First-principles data

Q: What does r2SCAN+rVV10 give for C<sub>12</sub>H<sub>9</sub>ClN<sub>4</sub>Pt in C2/c?
A: The n(H 1s) per atom summed over filled states is 0.7, the H 1s-band center vs. VBM (occupied states) is -6.90 eV, the n(Cl 3p) per atom summed over filled states is 5.7 and the Cl 3p-band center vs. VBM (occupied states) is -1.81 eV.

Task: estimate the DFT (r2SCAN) result for Ti2Pd3Cu3 in R32.
Answer: Pd–Cu nearest-neighbor distance 2.42 angstrom and Ti–Cu nearest-neighbor distance 2.65 angstrom

Q: What does DFT (r2SCAN) give for Sr<sub>2</sub>Cu<sub>3</sub>ZnAl<sub>4</sub> in P-4m2?
A: The E<sub>f</sub> is -0.2 eV/atom.

Q: What does DFT (r2SCAN) give for Ta<sub>4</sub>GaC<sub>2</sub>S in P-6m2 (remark: metallic, and in good metals electrons carry most of the heat)?
A: The K/G is 1.85, the longitudinal elastic wave velocity (v<sub>l</sub>) is 5.32 km/s, the v<sub>t</sub> is 2.98 km/s, the average sound velocity is 3.32 km/s, the Debye temperature (Θ<sub>D</sub>) is 411 K and the κ<sub>min</sub> is 1.1 W/(m K).

Q: What does DFT (r2SCAN) give for Ba<sub>4</sub>PdGa in C2/c?
A: The magnetic moment is 0.1 μB/atom.

Q: What does r2SCAN+rVV10 give for SrPb<sub>2</sub>Se<sub>3</sub> in Immm?
A: The average electron effective mass is 0.25 m_e.

Q: What does DFT (r2SCAN) give for Ho<sub>10</sub>Mn<sub>13</sub>C<sub>18</sub> in I-43m?
A: The Ho 5d partial density of states at the Fermi level per eV per Ho atom is 0.074, the Mn 3d partial density of states at the Fermi level per eV per Mn atom is 0.21 and the C 2p partial density of states at the Fermi level per eV per C atom is 0.047.

Task: estimate the DFT (r2SCAN) result for α-ThSi2-type lanthanum digermanide.
Answer: average volume per atom 24 Å³ per atom

Task: estimate the DFT (r2SCAN) result for LiBaCl<sub>3</sub> in Pm-3m.
Answer: VB1–VB2 splitting 0.00 eV

Q: What does DFT (r2SCAN) give for LiPd<sub>2</sub>Pb in Fm-3m?
A: The n(Pd 4d) per atom summed over filled states is 9.5, the centroid of the occupied Pd 4d PDOS (E<sub>F</sub> = 0) is -2.93 eV, the n(Pb 6s) per atom summed over filled states is 1.5, the centroid of the occupied Pb 6s PDOS (E<sub>F</sub> = 0) is -9.38 eV, the n(Pb 6p) per atom summed over filled states is 2.8 and the centroid of the occupied Pb 6p PDOS (E<sub>F</sub> = 0) is -3.31 eV.

Task: estimate the DFT (r2SCAN) result for Ti<sub>6</sub>MoIr<sub>5</sub> in Cmmm.
Answer: 400–700 nm absorption cross section per volume of a sphere in water in the small-particle limit 8.8 μm²/μm³ and 700–1350 nm absorption cross section per volume of a sphere in water in the small-particle limit 4.2 μm²/μm³

Task: estimate the DFT (r2SCAN) result for PdCuAu<sub>4</sub> in C2/m.
Answer: 400–700 nm absorption cross section per volume of a sphere in water in the small-particle limit 25 μm²/μm³ and 700–1350 nm absorption cross section per volume of a sphere in water in the small-particle limit 4.2 μm²/μm³